Simulation summary

Task: estimate the DFT-r2SCAN result for BeSiAsP (I212121).
Answer: maximum phonon frequency 584 cm^-1, highest Γ-point LO phonon wavenumber 580 cm^-1, mean phonon frequency 341 cm^-1, ΘD from the first moment of the phonon DOS 654 K, largest phonon band gap 74 cm^-1 and zero-point energy correction 63.4 meV per atom

Task: estimate the r²SCAN with spin–orbit coupling result for electrons in monoclinic Li₄Sr₃Ge₂N₆ (No. 12).
Answer: peak thermoelectric power factor per relaxation time at 300 K for a thermopower magnitude of 100 μV/K or more 9.1 ×10¹⁰ W/(m K² s)

Task: estimate the r²SCAN with spin–orbit coupling result for electrons in perovskite YGaO₃.
Answer: highest power factor normalised by the relaxation time at 300 K 2.9 ×10¹⁰ W/(m K² s), highest power factor normalised by the relaxation time at 600 K 7.9 ×10¹⁰ W/(m K² s) and highest power factor normalised by the relaxation time at 900 K 14 ×10¹⁰ W/(m K² s)

Q: What does DFT-r2SCAN give for NaUO2(BO3) (Pbcm)?
A: The frequency ω of the strongest infrared-active mode is 1158 cm^-1, the IR intensity of the most intense mode is 2082 km/mol, the total infrared intensity is 7327 km/mol and the frequency of the highest polar LO mode is 1408 cm^-1.

Q: What does HSE06 with spin–orbit coupling give for holes in 2H-MoSe2 (P63/mmc)?
A: The thermopower at 600 K for a doping level of 1e+18 cm⁻³ is 581 uV/K, the thermopower at 600 K for a doping level of 1e+19 cm⁻³ is 385 uV/K, the thermopower at 600 K for a doping level of 1e+20 cm⁻³ is 204 uV/K and the thermopower at 600 K for a doping level of 1e+21 cm⁻³ is 84 uV/K.

Q: What does r²SCAN with spin–orbit coupling give for iridarsenite (IrAs₂) (remark: The undoped crystal's own electrons and holes change the coefficient by 10 μV/K or more up to 10¹⁸ per cm³ at 900 K, and the second set's often at heavier doping and lower temperature too. Those values hang on the gap, and on giving electrons and holes the same relaxation time. r2SCAN usually makes a gap too narrow. HSE06 gives these bands a gap of 1.28 eV)?
A: The electrical conductivity per relaxation time σ/τ of the undoped material at 600 K is 0.0015 ×10¹⁸ per Ω m s and the electrical conductivity per relaxation time σ/τ of the undoped material at 900 K is 0.055 ×10¹⁸ per Ω m s.

Q: What does r²SCAN with spin–orbit coupling give for holes in zinc-blende BeSe (F-43m)?
A: The thermopower at 300 K for a doping level of 1e+18 cm⁻³ is 490 uV/K, the thermopower at 300 K for a doping level of 1e+19 cm⁻³ is 295 uV/K, the thermopower at 300 K for a doping level of 1e+20 cm⁻³ is 126 uV/K and the thermopower at 300 K for a doping level of 1e+21 cm⁻³ is 43 uV/K.

Task: estimate the r²SCAN+rVV10 result for monoclinic ordered AuTe₀.₅S₀.₅ (No. 8) (at 300 K).
Answer: κ_lat 5.3 W/m-K, isotopically pure lattice thermal conductivity 5.3 W/m-K, lattice contribution to the thermal conductivity with 100 nm grains 3.7 W/m-K, thermal diffusivity due to phonons 3.2 mm²/s, constant-volume heat capacity 1.63 MJ/(m³ K) and heat-capacity-weighted mean anharmonic linewidth relative to frequency (%) 0.88

Q: What does DFT-r2SCAN give for hexagonal Y₃NiAlS₇ (No. 173)?
A: The root-mean-square displacement of Y along one axis at 0 K is 0.041 Å, the root-mean-square displacement of Ni along one axis at 0 K is 0.046 Å, the root-mean-square displacement of Al along one axis at 0 K is 0.050 Å and the root-mean-square displacement of S along one axis at 0 K is 0.051 Å.

Q: What does r²SCAN+rVV10 give for Mg2In2Te5 (P-3m1) (at 300 K)?
A: The lattice contribution to the thermal conductivity along a within one grain of size 100 nm is 1.6 W/m-K, the grain-interior phonon thermal conductivity parallel to b at 100 nm grain size is 1.6 W/m-K and the lattice contribution to the thermal conductivity along c within one grain of size 100 nm is 0.40 W/m-K.

Q: What does r²SCAN+U give for inverse spinel CuCo₂O₄ (No. 74)?
A: The average phonon frequency of the Cu atoms is 265 cm^-1, the average phonon frequency of the Co atoms is 283 cm^-1 and the average phonon frequency of the O atoms is 489 cm^-1.

Q: What does DFT-r2SCAN give for triclinic ordered In₀.₂₅Ga₁.₇₅O₃ (No. 2) (at 300 K)?
A: The a-axis lattice thermal conductivity is 9.7 W/m-K, the b-axis lattice thermal conductivity is 10 W/m-K and the lattice thermal conductivity along the c axis is 12 W/m-K.